Simulation summary

α-Al2O3 (R-3c), Ge on Al's site next to La on Al's site, charge +2, spin 1/2, about C1 symmetry, nucleus: Al with 6 O at 1.78 to 2.24 Å, 2.24 Å from the atom with the most spin by r2SCAN on HSE06 geometries → ²⁷Al nuclear quadrupole coupling constant (NQCC) -8.11 MHz, net unpaired spin inside the atomic Voronoi polyhedron -0.004 electrons
wurtzite aluminium nitride, C_N–Ge_Al complex, charge -1, spin 1/2, about Cs symmetry, nucleus: Al with 4 N at 1.88 to 1.90 Å, 5.23 Å from the atom with the most spin, mean of 2 alike by r2SCAN on HSE06 geometries (remark: this charge is never the stable one) → ²⁷Al nuclear quadrupole coupling constant (NQCC) 1.90 MHz, net unpaired spin inside the atomic Voronoi polyhedron 0.003 electrons